First-principles data

- wurtzite GaN [P63mc], vacancy-zinc pair (v_N–Zn_Ga), total magnetic moment 1 μB for q = +1 and 0 μB for q = 0: DD-r2SCAN (remark: one charge is never the lowest (negative U)) (+1/0) level relative to the valence band maximum 1.13 eV, (+1/0) level's depth below the conduction band minimum 2.56 eV
- alpha-quartz GeO2 [P3121], hydrogen interstitial defect (H_i), total magnetic moment 0 μB for q = +1 and 1 μB for q = 0: r2SCAN (remark: one charge is never the lowest (negative U)) offset ΔQ of the potential energy curve minima for charge states +1 and 0 6.10 amu^½ Å, largest single-atom relaxation between charge states +1 and 0 0.47 Å
- Si substituting for Al at the coincidence interface of Al-terminated θ-CuAl2(001) with N-terminated WC-type TaN(0001), substituting on the most open Al site, one solute atom per 1.08 nm², matched at 3:15 surface cells, rotated by 15°, TaN strained by 0.1% and -3.7%: r2SCAN (remark: not checked against measurements; an idealized interface, with no sites tried inside the TaN) ΔE_seg from a substitutional site in bulk CuAl2 (negative = attractive) 0.07 eV
- cleavage of the Ga–O bond by H3PO4 in water for the GaCl2(H2O)-OGa(OH)2(H2O) cluster model of Ga2O3, 1 M etchant, 3 more waters treated explicitly, bond from the metal to the incoming group forms first: r2SCAN-D4/SMD//B3LYP-D4 (remark: this method missed its lab check; a structure keeps a stray imaginary mode; the metal has fewer neighbors than in many solids, so may react far more easily than its film; the metal may hold too few waters; ωB97M-V's barriers on metals are below measured ones; forms with a further bridge, which can be much lower, were left out) effective activation Gibbs energy at 25 °C (maximum rise above the lowest preceding minimum, reactants included) 34.2 kJ mol⁻¹, log10 of the Eyring rate constant per bond (s⁻¹) at 25 °C and 1 M etchant 6.8
- fluorinated monoclinic HfO2(001), with 7.6 bridging F per nm², C atom (in C2H5O; bonded to 3 H and C) of reacted Si(OEt)4 (split into C6H15O3Si (on Hf and O) and C2H5O (on Hf)), coverage 0.95 per nm²: r2SCAN ΔSCF on r2SCAN+rVV10 geometries (remark: not checked against measurements; one of several forms of this termination; the surface is metastable, as it has a lower form; other products may be lower) core-level C 1s binding-energy shift relative to C bonded to 3 H and C in gaseous Si(OEt)4 -0.25 eV, initial-state part of the C 1s shift (relative to C bonded to 3 H and C in gaseous Si(OEt)4) 0.79 eV, final-state (screening) part of the C 1s shift (relative to C bonded to 3 H and C in gaseous Si(OEt)4) -1.04 eV
- zircon-type ZrSiO4, rhenium dopant on a silicon site (Re_Si), atoms exchanged with reservoirs of the pure elements: HSE06 (remark: an unsure finite-size correction; a hybrid suits this metal reservoir poorly; not checked against measurements) formation energy at the VBM for charge state -5 35.65 eV
- (110)-oriented GaP surface, otherwise free of adsorbates, reaction CH3* + H* → CH4(g) (recombinative desorption) at two bonded surface atoms (Ga-CH3 and P-H), simulation cell of area 1.25 nm²: transition-state theory on RPBE//r2SCAN+rVV10 (remark: r2SCAN+rVV10 missed its lab check on barriers; a higher saddle may lie on the way) decadic logarithm of the unimolecular rate constant in s⁻¹ for barrier crossing at 400 °C 0.0, decadic logarithm of the unimolecular rate constant in s⁻¹ for barrier crossing at 550 °C 2.3, decadic logarithm of the unimolecular rate constant in s⁻¹ for barrier crossing at 700 °C 3.9
- bare monoclinic ZrO2(-111), surface Zr atom (bonded to 6 O, and to C of the adsorbate; 0.9 Å below the adsorbate-free surface's top heavy atom) beside intact adsorbed GaEt3, coverage 0.75 per nm²: PBEsol ΔSCF on r2SCAN+rVV10 geometries (remark: its lab check passed, but had no case like this; its calibration, in a metal, may not carry over; less sure for a transition metal in a compound) binding energy Eb of the zirconium 3d5/2 level with respect to the vacuum level of the surface without adsorbates (calibrated to one measured line) 186.40 eV
- gas-phase reaction CoCp2 + Si(OH)4 → Co(OSi(OH)3)Cp + CpH, second reactant: a molecular model of a silanol, in a model with no Si-H; surface modeled: silica: PW6B95-D3(BJ)//ωB97X-D3(BJ) (remark: not checked against measurements; the new group bends back onto the metal, which a surface may not allow) enthalpy change of the reaction at 298 K 65.8 kJ mol⁻¹
- tetragonal Al3Hf [I4/mmm], isolated [001] nanowire with a diameter of 0.94 nm, made, D0₂₂ phase, 36 atoms per 1D unit cell, Al27Hf9: r2SCAN (remark: this method missed its lab check on elements' work functions; partly reconstructed from the ideal cut; a lower structure may have been missed) Φ 4.12 eV
- amorphous-phase In2O3, In atom (bonded to 4 O; 3.37 Å from the defect) at an O vacancy holding one H (charge +1; as H on metal; the missing O was bonded to 4 In; nearest metals In at 2.1 Å, In at 2.1 Å, In at 2.4 Å, In at 2.5 Å and In at 3.5 Å): HSE06 on r2SCAN geometries (remark: such values missed their lab check, which had only other elements; a learned potential made the glass) indium-115 quadrupolar coupling C_Q 286 MHz
- amorphous InGaZnO_x (In/Ga/Zn molar ratio 5/1/6), O atom (bonded to 2 In and 2 Zn; 3.04 Å from the defect) at an O vacancy (charge 0; the missing O was bonded to 3 In; nearest metals In at 1.5 Å, In at 2.2 Å, In at 2.6 Å, In at 3.5 Å and Zn at 3.5 Å): LAK on r2SCAN geometries (remark: such values missed their lab check; a learned potential made the glass; includes a lasting rearrangement of the glass; the sign means little, as η is near 1) C_Q (e²qQ/h) of ¹⁷O 2.35 MHz
- CH* on Al/Cu-terminated θ-CuAl2(101): rev-vdW-DF2 shortest interfacial C–Al bond, adsorbate C to surface Al 1.96 Å, shortest interfacial C–Cu bond, adsorbate C to surface Cu 2.28 Å, intra-adsorbate C–H bond length 1.11 Å
- elementary step BH2OC(CF3)(CHC(CF3)(O))* → BHOC(CF3)(CHC(CF3)(O))* + H* over the Ir(100) slab: rev-vdW-DF2 (remark: not checked against measurements; a lower, chelated state may have been missed) ΔE of reaction with adsorbates at infinite separation -1.41 eV
- TiAl [P4/mmm], L10 structure, in hydrostatic tension: r2SCAN (remark: run without spin, though a magnetic state lies lower at the highest stress) shortest Ti–Al bond length at peak stress among bonds present in the unstrained crystal 3.3 Å, max. Ti-Al interatomic distance at max. stress (zero-strain neighbor list) 3.30 Å, min. Ti-Ti distance at max. stress (neighbors defined at zero strain) 3.25 Å, length of the longest original Ti–Ti bond at the stress maximum 3.25 Å, min. Al-Al distance at max. stress (neighbors defined at zero strain) 3.25 Å, length of the longest original Al–Al bond at the stress maximum 3.25 Å
- 4H-SiC(0001) surface with each topmost Si atom terminated by one H atom, etch step (*C)3Si• + XeF2(g) → (*C)3SiF + XeF(g) (the dangling bond taking F from XeF2), in-plane cell area of 0.98 nm²: HSE06-D3(BJ)//r2SCAN+rVV10 with a CCSD(T) cluster correction (remark: this method missed its lab check on barriers; no saddle was found; on the hexagonally stacked one of this polytype's two terraces; semilocal DFT tends to lower or remove radicals' barriers) overall barrier height (greatest energy of any state above any preceding one, desorption steps included) 0.16 eV
- ordered Hf0.5Zr0.5O2 [Pc], tantalum-aluminum pair (Ta_Hf–Al_Hf), polar orthorhombic phase, Hf and Zr in alternate (001) planes, charge -1, spin 1/2, about C1 symmetry, nucleus: Zr with 7 O at 2.02 to 2.31 Å, 3.43 Å from the atom with the most spin: PBEsol on HSE06 geometries (remark: hardly checked against measurements for such a metal; the isotropic part lacks core polarization) ⁹¹Zr dipolar hyperfine term T (A∥ = a_iso + 2T) -0.75 MHz
- amorphous In-Ga-Zn oxide (In:Ga:Zn = 1:1:4), O atom (bonded to 1 Ga and 3 Zn; 2.78 Å from the defect) at an O vacancy holding one H (charge -1; as H on metal; the missing O was bonded to 2 Ga and 2 Zn; nearest metals Zn at 1.3 Å, Ga at 1.9 Å, Ga at 2.4 Å, Zn at 2.5 Å and Zn at 2.9 Å): LAK on r2SCAN geometries (remark: such values missed their lab check; a learned potential made the glass; metals trap two of the electrons, and in HSE06 such forms are almost never as stable as charge +1) C_Q (e²qQ/h) of ¹⁷O 1.88 MHz
- cubic Si [Fd-3m], magnesium replacing silicon at the Shockley partial of 90° character, Burgers vector 1/6⟨112⟩, line along ⟨110⟩, glide plane (111), core structure: glide set, with the single-period reconstruction, one defect per 15.4 Å of line: r2SCAN (remark: this method missed its lab check) segregation energy to the dislocation with EF at VBM + 0.08 eV, sign chosen so that positive means attraction 1.55 eV, segregation energy to the dislocation with EF at VBM + 0.59 eV, sign chosen so that positive means attraction 1.25 eV
- wurtzite AlN [P63mc], C on N's site next to Ti on Al's site, charge -1, spin 1/2, about Cs symmetry, nucleus: Ti with 1 C at 1.93 Å and 3 N at 2.02 to 2.10 Å, part of the defect and with the most spin: HSE06 (remark: not checked against measurements; the sign means little, as η is near 1) ⁴⁷Ti quadrupolar coupling constant -32.1 MHz, EFG asymmetry (Vxx − Vyy)/Vzz 0.95
- reaction Al(CH3CH(CH2)CH3)3* → Al(CH3CH(CH2)CH3)2* + CH3CH(CH2)CH3* on Al-terminated RuAl(100) precovered with 1.9 CH3CH(CH2)CH3 per nm², A = 1.61 nm²: rev-vdW-DF2 (remark: this method missed its lab check on clean surfaces' barriers; the clean surface was searched harder than the layer) ΔEa,app (covered − clean), with gas-phase reference states 0.09 eV
- reaction Al(CH3)2(Cp)* → Al(CH3)(Cp)* + CH3* on Al-terminated Ni2Al3(10-11): optB88-vdW//rev-vdW-DF2 (remark: the same calculation in rev-vdW-DF2 missed its lab check) transition-state level on the energy profile, with the gas-phase reactant as zero -1.41 eV
- the reaction SiH3N(CH3)2* → N(CH3)2* + SiH3* on Si-terminated C54-TiSi2(111) precovered with 8.8 CH3 per nm², 1.36 nm² cell: rev-vdW-DF2 (remark: this method missed its lab check on clean surfaces' barriers; the barrier may be far too high, as the path may not begin at the reactant's lowest pose; the surface itself rearranges; the layer rearranges into a higher form than its reference, and a lower one may exist; may include a further rebuilding of the surface; the barrier may be far too high, as the top wasn't joined to the reactant; no saddle, as the path falls straight to the products) highest energy on the proposed pathway, relative to the vapour-phase reactant 1.79 eV
- Mo(110)/amorphous SiO2/Mo(110) with an excess of 1.8 O atoms nm⁻², Mo atom (bonded to 1 C at 1.96 Å, 1 O at 2.22 Å and 6 Mo at 2.58 to 3.31 Å; bonded to the added C; in the electrode's outer plane) at interstitial C (0.3 Å outside the electrode's outer plane) in a stack: PBEsol ΔSCF on r2SCAN geometries (remark: atoms' shifts narrowly missed their lab check; one small model of the interface; the stack has a lower, rebuilt form) change in the same atom's Mo 3d binding energy on introducing the defect 0.25 eV, initial-state Mo 3d binding energy shift relative to the same atom in the defect-free structure 0.19 eV, ΔEB^final(Mo 3d), screening term only, vs. the same atom without the defect 0.06 eV